DFT results

An O atom (bonded to 1 In and 3 Ga; to 1 In and 2 Ga without the defect; 3.89 Å from the defect) at interstitial H (charge -1; as a hydroxyl; nearest metals In at 2.4 Å, In at 2.5 Å, In at 2.5 Å, In at 2.9 Å and Ga at 3.2 Å) in amorphous ternary oxide containing indium and gallium in a mole ratio of 2 to 1 was studied in HSE06 on r2SCAN geometries (remark: such values missed their lab check; a learned potential made the glass; it may ionize in a larger cell; metals trap two of the electrons, and in HSE06 such forms are almost never as stable as charge +1; includes a lasting rearrangement of the glass), where its quadrupole coupling C_Q of ¹⁷O equals 3.51 MHz.
An O atom (bonded to 2 In and 1 Ga; 3.35 Å from the defect) at interstitial H (charge +1; as a hydroxyl; nearest metals In at 2.6 Å, Ga at 2.7 Å, In at 2.7 Å, In at 2.8 Å and In at 2.8 Å) in amorphous 3:1:1 indium-gallium-zinc oxide was studied in LAK on r2SCAN geometries (remark: such values missed their lab check; a learned potential made the glass), where its quadrupole coupling C_Q of ¹⁷O equals 5.51 MHz.
An O atom (bonded to 2 In and 2 Zn at 1.95 to 2.22 Å) in amorphous ternary oxide containing indium and zinc in a mole ratio of 2 to 1 (defect-free, quenched sample 8) was studied in r²SCAN (remark: such values missed their lab check; a learned potential made the glass), where its quadrupole coupling C_Q of ¹⁷O equals 2.41 MHz and its field-gradient asymmetry η equals 0.53.
Within HSE06 on r2SCAN geometries, an O atom (bonded to 2 In and 1 Ga; 3.13 Å from the defect) at an O vacancy (charge 0; the missing O was bonded to 1 In and 2 Ga; nearest metals Ga at 1.6 Å, In at 1.7 Å, Ga at 2.8 Å, Ga at 3.2 Å and Ga at 3.6 Å) in amorphous In-Ga-Zn oxide (In:Ga:Zn = 2:3:1) (remark: such values missed their lab check; a learned potential made the glass; includes a lasting rearrangement of the glass) is found to have a quadrupole coupling C_Q of ¹⁷O of 5.78 MHz.
Within HSE06 on r2SCAN geometries, an O atom (bonded to 3 Ga; 3.98 Å from the defect) at an O vacancy holding two H (charge 0; as two H on metals; the missing O was bonded to 3 Ga; nearest metals Ga at 1.8 Å, Ga at 1.9 Å, Ga at 2.0 Å, Ga at 2.8 Å and Ga at 3.2 Å) in amorphous Ga2O3 (remark: such values missed their lab check; a learned potential made the glass) is found to have a quadrupole coupling C_Q of ¹⁷O of 4.69 MHz.
An O atom (bonded to 2 Ga and 2 Zn; 2.55 Å from the defect) at an O vacancy with one H 2.5 Å away (charge +1; as H on metal; the missing O was bonded to 3 Ga; the metals nearest to the vacant site are Ga at 1.8 Å, Ga at 2.2 Å, Ga at 2.3 Å, Zn at 2.8 Å and Ga at 3.1 Å) in amorphous 1:4:1 indium-gallium-zinc oxide was studied in r²SCAN (remark: such values missed their lab check; a learned potential made the glass), where its quadrupole coupling C_Q of ¹⁷O equals -2.32 MHz and its field-gradient asymmetry η equals 0.53.
Within r²SCAN, an O atom (bonded to 1 Ga and 2 Zn; 2.94 Å from the defect) at an O vacancy (charge 0; the missing O was bonded to 2 Ga and 1 Zn; nearest metals Ga at 1.0 Å, Ga at 2.0 Å, Zn at 2.4 Å, Zn at 3.1 Å and Zn at 3.6 Å) in amorphous In-Ga-Zn oxide (In:Ga:Zn = 1:3:6) (remark: such values missed their lab check; a learned potential made the glass) is found to have a quadrupole coupling C_Q of ¹⁷O of 4.67 MHz and a field-gradient asymmetry η of 0.58.
An O atom (bonded to 3 Ga; 2.60 Å from the defect) at interstitial H (charge -1; as a hydroxyl; nearest metals Ga at 2.4 Å, Ga at 2.5 Å, Ga at 2.8 Å, Ga at 3.0 Å and Ga at 3.2 Å) in amorphous Ga-Zn oxide (Ga:Zn = 5:1) was studied in LAK on r2SCAN geometries (remark: such values missed their lab check; a learned potential made the glass; metals trap two of the electrons; includes a lasting rearrangement of the glass), where its quadrupole coupling C_Q of ¹⁷O equals 4.41 MHz.
An O atom (bonded to 1 In and 3 Zn at 2.04 to 2.14 Å) in amorphous ternary oxide containing indium and zinc in a mole ratio of 1 to 1 (defect-free, quenched sample 6) was studied in HSE06 on r2SCAN geometries (remark: such values missed their lab check; a learned potential made the glass), where its quadrupole coupling C_Q of ¹⁷O equals -2.72 MHz.
Within HSE06 on r2SCAN geometries, an O atom (bonded to 1 In, 1 Ga and 1 Zn; 1.81 Å from the defect) at interstitial H (charge -1; as a hydroxyl; nearest metals Zn at 2.6 Å, In at 2.7 Å, Ga at 2.8 Å, Zn at 2.8 Å and In at 2.8 Å) in amorphous 5:1:6 indium-gallium-zinc oxide (remark: such values missed their lab check; a learned potential made the glass; it may ionize in a larger cell; metals trap two of the electrons, and in HSE06 such forms are almost never as stable as charge +1) is found to have a quadrupole coupling C_Q of ¹⁷O of 3.98 MHz.
Within r²SCAN, an O atom (bonded to 4 In at 2.19 to 2.22 Å) in amorphous In-Ga-Zn oxide (In:Ga:Zn = 4:1:1) (defect-free, quenched sample 5) (remark: such values missed their lab check; a learned potential made the glass) is found to have a quadrupole coupling C_Q of ¹⁷O of 3.70 MHz and a field-gradient asymmetry η of 0.24.
An O atom (bonded to 2 In and 1 Ga; 3.71 Å from the defect) at an O vacancy (charge 0; the missing O was bonded to 1 In, 1 Ga and 2 Zn; nearest metals Ga at 1.5 Å, Zn at 1.7 Å, Zn at 2.1 Å, In at 2.4 Å and Zn at 3.4 Å) in amorphous 4:2:3 indium-gallium-zinc oxide was studied in r²SCAN (remark: such values missed their lab check; a learned potential made the glass), where its quadrupole coupling C_Q of ¹⁷O equals -3.73 MHz and its field-gradient asymmetry η equals 0.66.
Within HSE06 on r2SCAN geometries, an O atom (bonded to 1 Ga and 2 Zn at 1.85 to 1.98 Å) in amorphous ternary oxide containing gallium and zinc in a mole ratio of 1 to 5 (defect-free, quenched sample 3) (remark: such values missed their lab check; a learned potential made the glass) is found to have a quadrupole coupling C_Q of ¹⁷O of 5.10 MHz.
An O atom (bonded to 2 Ga and 1 Zn; 2.78 Å from the defect) at interstitial H (charge -1; as a hydroxyl; nearest metals Ga at 2.3 Å, Zn at 2.4 Å, Ga at 2.5 Å, Ga at 2.5 Å and Zn at 2.7 Å) in amorphous Ga-Zn oxide (Ga:Zn = 2:1) was studied in HSE06 on r2SCAN geometries (remark: such values missed their lab check; a learned potential made the glass; metals trap two of the electrons; includes a lasting rearrangement of the glass), where its quadrupole coupling C_Q of ¹⁷O equals 5.22 MHz.
An O atom (bonded to 4 In; 3.06 Å from the defect) at interstitial H (charge -1; as H on metal; nearest metals In at 1.8 Å, Ga at 2.1 Å, In at 2.7 Å, In at 2.9 Å and In at 3.3 Å) in amorphous ternary oxide containing indium and gallium in a mole ratio of 3 to 1 was studied in LAK on r2SCAN geometries (remark: such values missed their lab check; a learned potential made the glass; usually not the lowest form at this charge), where its quadrupole coupling C_Q of ¹⁷O equals -1.43 MHz.
An O atom (bonded to 1 Ga and 3 Zn; 3.58 Å from the defect) at an O vacancy holding one H (charge +1; as H on metal; the missing O was bonded to 2 Ga and 1 Zn; nearest metals Ga at 1.8 Å, Zn at 2.0 Å, Ga at 2.8 Å, Ga at 3.5 Å and Ga at 3.6 Å) in amorphous ternary oxide containing gallium and zinc in a mole ratio of 1 to 1 was studied in LAK on r2SCAN geometries (remark: such values missed their lab check; a learned potential made the glass; the sign means little, as η is near 1), where its quadrupole coupling C_Q of ¹⁷O equals -3.39 MHz.